We ran hybrid DFT (HSE06) on AgLu2CuTe4 (R3m) and found that its net spin moment is 0.00 μB/atom.

When CsRuCu3As2 (Pnma) is calculated with r2SCAN+rVV10, the net spin moment is 0.00 μB/atom.

We ran DFT (PBE) on Li3SbSe3 (P63, #173) and found that its net spin moment is 0.00 μB/atom.

We ran r2SCAN+rVV10 on sodium yttrium bismuth sulfide (Na2YBiS4) (C2, #5) and found that its net spin moment is 0.00 μB/atom.

When lutetium tin telluride (Lu2SnTe4) (C2/c, #15) is calculated with r2SCAN+rVV10, the net spin moment is 0.00 μB/atom.

We ran DFT (r2SCAN) on Mg6Cu16Si7-type Ni16Nb6Ge7 and found that its net spin moment is 0.00 μB/atom.

We ran DFT (PBE) on lithium magnesium chloride (LiMgCl3) (Cmc21, #36) and found that its net spin moment is 0.00 μB/atom.

When orthorhombic MnLiO2 is calculated with r2SCAN+U+rVV10, the net spin moment is 0.00 μB/atom.

When Mg3SbN (P63/mmc) is calculated with DFT (r2SCAN), the net spin moment is 0.00 μB/atom.

We ran r2SCAN+D3 on Sb2OCl8 (P-1, #2) and found that its net spin moment is 0.00 μB/atom.

We ran DFT (r2SCAN) on silver bismuth chromium oxide (AgBiCr2O8) (I-4, #82) and found that its net spin moment is 0.00 μB/atom.

When barium ruthenium oxide (BaRu2O6) (F222, #22) is calculated with r2SCAN+rVV10, the net spin moment is 0.00 μB/atom.

When rubidium potassium copper selenide (RbKCu2Se4) (P4/m, #83) is calculated with DFT (r2SCAN), the net spin moment is 0.00 μB/atom.

We ran DFT (PBEsol) on magnesium vanadium oxide (MgV2O6) (I4/mmm, #139) and found that its net spin moment is 0.00 μB/atom.

We ran DFT (r2SCAN) on CsGeF3 (R3m, #160) and found that its net spin moment is 0.00 μB/atom.

We ran r2SCAN+rVV10 on calcium manganese copper germanide (CaMnCu3Ge3) (P4/nmm, #129) and found that its net spin moment is 0.00 μB/atom.

We ran DFT (r2SCAN) on magnesium gallium oxide (MgGa2O4) (R3m, #160) and found that its net spin moment is 0.00 μB/atom.

When SmAu4Cd2 (I4/mmm) is calculated with DFT (r2SCAN) (remark: 4f moments left out), the net spin moment is 0.00 μB/atom.

We ran r2SCAN+rVV10 on lithium barium chloride (LiBaCl3) (Cmcm, #63) and found that its net spin moment is 0.00 μB/atom.

We ran DFT (r2SCAN) on manganese chromium vanadium selenide (MnCr2VSe6) (R-3, #148) and found that its net spin moment is 1.20 μB/atom.

When lutetium uranium oxide (LuU2O6) (Immm, #71) is calculated with DFT (r2SCAN), the net spin moment is 0.33 μB/atom.

We ran hybrid DFT (HSE06) on copper mercury chloride (Cu2HgCl4) (P-42m, #111) and found that its net spin moment is 0.00 μB/atom.

When RbNaCdTe2 (I-4m2) is calculated with HSEsol, the net spin moment is 0.00 μB/atom.

When Sr2Bi3Fe3O12 (P1) is calculated with DFT (r2SCAN), the net spin moment is 0.25 μB/atom.

When lanthanum platinum germanide (La2Pt3Ge5) (Ibam, #72) is calculated with DFT (r2SCAN), the net spin moment is 0.00 μB/atom.

We ran DFT (r2SCAN) on MnSe (P-43m) and found that its net spin moment is 2.50 μB/atom.

We ran HSEsol on cesium potassium antimonide (CsK2Sb) (Fm-3m, #225) and found that its net spin moment is 0.00 μB/atom.

When AgP2 (P21/c) is calculated with hybrid DFT (HSE06), the net spin moment is 0.00 μB/atom.

When Fe2Li7O2Cl9 (Immm, #71) is calculated with r2SCAN+U+rVV10, the net spin moment is 0.00 μB/atom.

When NiFeO(PO4) (C2/c) is calculated with hybrid DFT (HSE06), the net spin moment is 0.00 μB/atom.

When MnCaPH (P4/nmm, #129) is calculated with r2SCAN+rVV10, the net spin moment is 0.00 μB/atom.

When HgCl (Pna21) is calculated with r2SCAN+rVV10, the net spin moment is 0.00 μB/atom.